r2SCAN-D4/SMD//B3LYP-D4 gives the Ge–Si bond-breaking step for Ge(OSiH3)3-SiH3 + OH⁻ in aqueous solution (cluster model of the SiGe underlying the native oxide) (3 additional explicit water molecules, 1 M etchant, associative mechanism) (remark: this method missed its lab check; in ωB97M-V/SMD it lies below a neighboring minimum, so is no barrier from that side) a Gibbs energy of the first transition state relative to the separated reactants (Ge-O forms and H transfer, 25 °C) of 28.5 kJ/mol.

r2SCAN meta-GGA predicts that a Sn_Hf-Sn_Hf pair in baddeleyite-type HfO2 (in the q = 0 charge state) (remark: such values missed their lab check, which had only other elements) has an initial-state Hf 4f binding-energy shift from the perfect crystal (one atom 3.2 Å from the defect's centre) of 0.03 eV, an initial-state Hf 4f binding-energy shift from the perfect crystal (one atom 4.2 Å from the defect's centre) of -0.12 eV and an initial-state Hf 4f binding-energy shift from the perfect crystal (one atom 4.4 Å from the defect's centre) of -0.04 eV.

r2SCAN with HSE06 band edges gives C on Al's site in α-Al2O3 [R-3c] (in the growth that favours it most, with chemical potentials relative to the elements of 0 eV for C and -5.2 eV for Al) (remark: an unsure finite-size correction; not checked against measurements) a formation energy with Fermi level at valence band top (charge -4) of 27.96 eV and a formation energy with Fermi level at valence band top (charge -5) of 34.81 eV.

r2SCAN meta-GGA gives substitutional Pb at the Σ5(210)[001] symmetric tilt grain boundary in fcc Al (boundary decorated with one Pb atom per 0.18 nm², elongated along its normal at 0 K with the cross-section held fixed, bicrystal cell of 32 sites, smallest width 4.0 Å, interboundary distance 15 Å, strain computed from the undecorated bicrystal's length) a distance between the Al-Al neighbours that the load stretches most (at the highest stress) of 4.49 Å, a radius of the largest void, to the nearest nucleus (at the highest stress) of 2.6 Å and a largest lateral slip between neighbouring atoms (at the highest stress) of 0.6 Å.

HSE06 hybrid DFT gives a Sb_Si-Si_i pair in Si (charge 0, spin 1/2, about Cs symmetry, nucleus: Si with 4 Si at 2.33 to 2.40 Å, 3.21 Å from the atom with the most spin, mean of 2 alike) (remark: the isotropic part lacks core polarization) a principal ²⁹Si hyperfine value (smallest in size) of -21.7 MHz, a principal ²⁹Si hyperfine value (middle in size) of -23.0 MHz and a principal ²⁹Si hyperfine value (largest in size) of -25.7 MHz.

r2SCAN + transition-state theory predicts that oxygen vacancy in amorphous Ga–Zn–O (Ga:Zn = 1:5) (realization no. 6 of the 150-atom cell) (remark: a learned potential made the glass; not checked against measurements; corrected for the glass's own relaxation) has a log10 of the defect's diffusivity in cm²/s (charge +2, at 100 °C) of -18.2, a log10 of the defect's diffusivity in cm²/s (charge +2, at 200 °C) of -14.7, a log10 of the defect's diffusivity in cm²/s (charge +2, at 300 °C) of -12.4 and a log10 of the defect's diffusivity in cm²/s (charge +2, at 400 °C) of -10.8.

PBEsol on rescaled r2SCAN geometries gives a free-standing 1.31 nm diameter [111] nanowire of Al3Sc [Pm-3m] (56 atoms per repeat, as Al42Sc14) (remark: not checked against measurements) an excess energy over the bulk crystal (0 K) of 0.550 eV/atom and an excess energy per nominal surface area (0 K) of 1.70 J/m².

ωB97M-V/SMD//B3LYP-D4 with no outer waters gives the reaction [Hg(H2O)6]²⁺ + NO3⁻ ⇌ [Hg(NO3)(H2O)5]⁺ + H2O in aqueous solution (ligand, in any protonation state: nitrate) (remark: this method missed its lab check; the method's mean absolute error on like measurements is 8.1 log units) a log10 of the binding constant at 25 °C of 1.2 and a standard Gibbs energy of reaction at 25 °C of -7.1 kJ/mol.

rev-vdW-DF2 gives the reaction Hf(N(CH3)2)2(NH)* → Hf(HN(CH3)2)(N(CH3)2)N* on Hf/N-terminated HfN(100) (remark: this method missed its lab check; the program warned about an electronic state) an activation barrier from the adsorbed reactant of 1.86 eV.

r2SCAN meta-GGA gives an O atom (bonded to 2 In and 1 Ga; 3.81 Å from the defect) at an O vacancy holding two H (charge 0; as two H on metals; the missing O was bonded to 2 In, 1 Ga and 1 Zn; nearest metals Ga at 1.7 Å, Zn at 2.0 Å, In at 2.2 Å, In at 2.6 Å and Zn at 3.3 Å) in amorphous InGaZnO4 generated with a cooling rate of 3 K/ps (remark: such values missed their lab check; a learned potential made the glass) a quadrupole coupling C_Q of ¹⁷O of 5.74 MHz and a field-gradient asymmetry η of 0.28.

r2SCAN+rVV10 predicts that the reaction Ta(NMe2)5 → C10H29N5Ta* + H* (by C-H scission; Ta(NMe2)5 = pentakis(dimethylamido)tantalum) at a full inhibitor layer of bis(dimethylamino)dimethylsilane (bound by SiMe2(NMe2)2 → SiC6H17N2* + ½ H2; 1.9 per nm²), less one molecule per cell, on bare ruthenium(0001) (supercell area of 1.57 nm²) (remark: not checked against measurements) has a transition-state energy (relative to the separated reactants) of -0.72 eV, an activation barrier (from the adsorbed state) of 0.53 eV, a shift of the transition-state energy by the inhibitor (inhibited less uninhibited surface, each at its best site) of 1.42 eV and a reaction energy (from the separated reactants to the adsorbed products) of -1.43 eV.

r2SCAN+rVV10 predicts that antipolar o-Hf0.5Zr0.5O2 (Pbca) containing 6.25% Gd and 3.12% Ge on a cation basis plus compensating V_O on 1.56% of the O sublattice (stress-free, Zr15Hf14Gd2GeO63 SQS supercell, one configuration) has an effective coordination number of Gd of 6.8, a mean bond length of Gd of 2.298 Å, an effective coordination number of Hf of 6.6, a mean bond length of Hf of 2.126 Å, an effective coordination number of Zr of 6.7 and a mean bond length of Zr of 2.144 Å.

scalar-relativistic CCSD(T) gives a pair of neutral Rb and Tc atoms in vacuum (CM-frame energies, classical scattering off the repulsive wall of the lowest electronic state found) (remark: not checked against measurements; less sure, as one determinant describes the pair poorly) a momentum-transfer cross section (at 100 eV) of 4.79 Å², a momentum-transfer cross section (at 300 eV) of 3.05 Å², a momentum-transfer cross section (at 1000 eV) of 1.66 Å² and a momentum-transfer cross section (at 3000 eV) of 0.863 Å².

scalar-relativistic MP2 predicts that an isolated pair of neutral P and V atoms (lowest electronic state found, relative to the separate atoms) (remark: not checked against measurements) has an interaction energy (1.8 Å apart) of -1.567 eV and an interaction energy (2 Å apart) of -1.368 eV.

r2SCAN+rVV10 predicts that the reaction Cl(g) → Cl(surface) on initially bare Cu(110), after adsorbing 1.4 Cl per nm² (0.72 nm² cell) (remark: this method missed its lab check) has a mean reaction energy (from zero up to this coverage) of -3.85 eV.

ωB97M-V//PBE0-D3(BJ) gives the gas-phase reaction Si(nPr)4 → SiH(nPr)3 + propene (remark: not checked against measurements) a reaction enthalpy at 298 K of 119.6 kJ/mol, a Gibbs energy of reaction at 298 K and 1 bar of 64 kJ/mol, a Gibbs energy of reaction at 500 K and 1 bar of 24 kJ/mol and a Gibbs energy of reaction at 700 K and 1 bar of -16 kJ/mol.

ωB97M-V with measured sublimation enthalpies and rev-vdW-DF2's formation energy of the solid gives the reaction RuH2(PF3)4(g) + 3 [AlH(CH3)2]2(g) → RuAl6(s) + 4 PF3(g) + 4 H2(g) + 12 CH3(g) (remark: this method missed its lab check) a reaction enthalpy at 298 K of 22.87 eV.

r2SCAN meta-GGA gives a Ga atom (neighbours O at 1.84, 1.86, 1.89 and 1.97 Å; nearest metal Zn at 3.02 Å; 2.04 Å from the defect) at an O vacancy (charge +2; the missing O was bonded to 2 Ga and 1 Zn; nearest metals Ga at 1.9 Å, Ga at 2.0 Å, Zn at 2.2 Å, Zn at 3.1 Å and Ga at 3.2 Å) in amorphous Ga-Zn oxide (Ga:Zn = 1:1) (remark: such values missed their lab check; a learned potential made the glass) a quadrupole coupling C_Q of ⁷¹Ga of 33.1 MHz and a field-gradient asymmetry η of 0.30.

B2GP-PLYP-D3(BJ)//ωB97X-D3(BJ) predicts that the gas-phase dissociative ionization e⁻ + Nb(NtBu)H2 → Nb(NtBu)H + H⁺ + 2 e⁻ (remark: not checked against measurements) has a thermochemical threshold energy at 0 K of 16.53 eV.

optB88-vdW//rev-vdW-DF2 predicts that SiO adsorbed on the Al/Ni termination of NiAl(110) (remark: the same calculation in rev-vdW-DF2 missed its lab check on binding energies) has a harmonic free energy of adsorption at 10 Pa (200 °C) of -0.98 eV, a harmonic free energy of adsorption at 10 Pa (300 °C) of -0.74 eV and a harmonic free energy of adsorption at 10 Pa (400 °C) of -0.50 eV.

r2SCAN+rVV10 gives an antiparallel (AP) bilayer with SnS2 above HfS2 in the sliding transition from initial AbC AcB to final AbC BaC stacking (atomic planes listed from the bottom, A/B/C for anions, layers strained to share one in-plane unit cell) (remark: not checked against measurements) a sliding barrier (out of AbC AcB stacking) of 18.58 meV per unit cell, a sliding barrier per area (out of AbC AcB stacking) of 1.618 meV/Å², a sliding barrier (out of AbC BaC stacking) of 8.83 meV per unit cell and a peak interlayer shear stress (out of AbC AcB stacking) of 357 MPa.

r2SCAN+rVV10 gives tBuNH2 adsorbed on α-cristobalite SiO2(101) with 2.4 OSiMe3 and 2.4 OH per nm² (coverage 0.61 per nm², intact) (remark: distant slab atoms move, so it may depend on the cell's size; one of several forms of this termination) a deformation energy of the surface of 0.40 eV, a deformation energy of the adsorbate of 0.02 eV, an interaction energy of the deformed adsorbate and surface of -1.15 eV and a nonlocal dispersion term of the adsorption energy of -0.49 eV.

r2SCAN+rVV10 on rescaled rev-vdW-DF2 geometries gives Sn in place of one Si atom in the top plane of the Si-terminated MnP-type RhSi(011) surface (unit cell with b < a < c) (remark: the same calculation in rev-vdW-DF2 missed its lab check on pure metals) a substitution energy (Sn taken from solid α-Sn, Si returned to solid Si) of 0.27 eV and a segregation energy (from the like site 4.2 Å deep, negative if this site is favored) of -1.39 eV.

LAK on r2SCAN geometries gives an In atom (neighbours O at 2.09, 2.11, 2.16, 2.18 and 2.27 Å; nearest metal Ga at 2.97 Å; 3.97 Å from the defect) at an O vacancy holding one H (charge 0; as H on metal; the missing O was bonded to 1 In, 1 Ga and 1 Zn; nearest metals In at 2.0 Å, Zn at 2.1 Å, Ga at 2.5 Å, Ga at 3.2 Å and Zn at 3.5 Å) in amorphous In-Ga-Zn oxide (In:Ga:Zn = 1:2:1) (remark: not checked against measurements; a learned potential made the glass; the isotropic part lacks core polarization; this form is never the stable one in HSE06) an isotropic ¹¹⁵In hyperfine coupling of -44.4 MHz, a principal ¹¹⁵In hyperfine value (smallest in size) of -42.2 MHz, a principal ¹¹⁵In hyperfine value (middle in size) of -43.3 MHz and a principal ¹¹⁵In hyperfine value (largest in size) of -47.7 MHz.